First-principles data

Si3C (R3m) (at 2.5 GPa) was studied in HSE06 hybrid DFT, where its average DOS within approximately ±0.2 eV of the Fermi level equals 0.133 states/eV per atom. tetragonal Sc2Au2ZnCu (I4/mmm, tetragonal) was studied in r2SCAN meta-GGA, where its formation enthalpy equals -0.61 eV atom⁻¹. Within r²SCAN+rVV10, monoclinic InAlSe2Te (Cm, monoclinic) (-0.8% (001) biaxial strain) is found to have an average DOS within approximately ±0.2 eV of the Fermi level of 0.056 states/eV per atom, an energy relative to the unstrained structure of 1.331 meV atom⁻¹ and an average in-plane stress (σ_xx + σ_yy)/2 (tensile > 0) of -1.027 GPa. Within HSE06 hybrid DFT, tetragonal Sr4SbBiO (I4mm, tetragonal) is found to have a lowest optical phonon frequency at Γ (imaginary shown as negative) of 58.82 cm⁻¹. Within HISS, Ti3Ta3C4N2 (P4mm) is found to have a V/N of 10.2 Å^3/atom. tetragonal YLuPAsO8 (I-4m2, tetragonal) was studied in r2SCAN meta-GGA, where its directionally averaged hole effective mass (harmonic mean) equals 3.303 m_0. InSi2HS (P3m1) was studied in rev-vdW-DF2, where its formation enthalpy equals -0.20 eV atom⁻¹. Within r2SCAN meta-GGA, CsNiH (Cmcm) is found to have a volumetric mass density of 4.589 g/cm³, an average distance from each atom to its closest neighbor of 2.099 Å, a lattice parameter a of 6.105 Å, a unit-cell edge length c of 4.713 Å and a Cs-site bond length averaged over the 6 nearest neighbours of 3.212 Å. Within DFT (PBEsol), rhombohedral InGaAl2N4 (R3m, rhombohedral) (-3.6% (0001) biaxial strain) is found to have an energy relative to the unstrained structure of 41.03 meV atom⁻¹ and an average in-plane stress (σ_xx + σ_yy)/2 (tensile > 0) of -15.87 GPa. Within SCAN, tetragonal Ta2CrRu (P4/mmm, tetragonal) is found to have an average DOS within approximately ±0.2 eV of the Fermi level of 0.287 states/eV per atom and a Fermi-surface average of v_F of 4.522 10⁵ m/s. Within HISS, orthorhombic NbCo5 (Cmmm, orthorhombic) is found to have an average DOS within approximately ±0.4 eV of the Fermi level of 0.338 states/eV per atom, a spin polarization ratio near the Fermi energy of -5.52 % and a maximum site-projected spin moment of 2.116 μ_B. hexagonal LiBeSb (P6_3mc, hexagonal) was studied in r2SCAN meta-GGA, where its formation enthalpy equals -0.34 eV atom⁻¹. Within r²SCAN+rVV10, hexagonal ScZrNi4Ga2 (P-6m2, hexagonal) is found to have an average DOS within approximately ±0.2 eV of the Fermi level of 0.674 states/eV per atom. Within BLYP, infinite-layer BaCuO2 is found to have a formation enthalpy of -1.81 eV atom⁻¹. trigonal Hf3NbBi2P2 (P3m1, trigonal) (at the lattice parameters of Hf3ZrBi2P2) was studied in DFT (PBEsol), where its lowest optical phonon frequency at Γ (imaginary shown as negative) equals 67.25 cm⁻¹. AgInAu (Ima2) was studied in r2SCAN meta-GGA, where its average DOS within approximately ±0.2 eV of the Fermi level equals 0.261 states/eV per atom, its direction-averaged Drude plasma frequency equals 6.716 eV and its ρ_0λ averaged over transport directions equals 12.69 10⁻¹⁶ Ω m². Within PET-OMat-S+D3(BJ) (machine-learned potential), monoclinic BaSe3 (C2/m, monoclinic) is found to have a lowest optical phonon frequency at Γ (imaginary shown as negative) of 54.11 cm⁻¹. Within PET-OMAD-S (machine-learned potential), TaNb4 (I4/mmm) (remark: without LO-TO splitting) is found to have a top zone-centre optical mode of 197 cm⁻¹. Within PET-MAD-S 1.6 (machine-learned potential), orthorhombic NbPt (Amm2, orthorhombic) (under uniaxial strain of +0.5% in the [001] direction) is found to have an energy relative to the unstrained structure of 0.162 meV atom⁻¹ and a uniaxial stress σ (positive in tension) of 0.670 GPa. tetragonal Hg2SnSiAs4 (I-4, tetragonal) was studied in DFT (PBEsol), where its lowest optical phonon frequency at Γ (imaginary shown as negative) equals 23.12 cm⁻¹. Within HSE06 hybrid DFT, rhombohedral HgZnSe2 (R3m, rhombohedral) is found to have a calculated band gap of 0.57 eV. tetragonal HfTiN2O (I4mm, tetragonal) was studied in DD-PBE0, where its calculated band gap equals 1.96 eV. Within MACE-MPA-0 (machine-learned potential), LuAg2GaS4 (I-4) is found to have a Voigt–Reuss–Hill shear modulus of 12.58 GPa, a modulus of elasticity (Hill average) of 34.79 GPa, an elastic stiffness coefficient c11 of 57.08 GPa, an elastic stiffness coefficient c12 of 45.87 GPa, an elastic stiffness coefficient c13 of 43.95 GPa and an elastic stiffness coefficient c33 of 62.18 GPa. tetragonal CsLiCdTe2 (I-4m2, tetragonal) was studied in PET-OMat-S (machine-learned potential), where its V/N equals 35.3 Å^3/atom.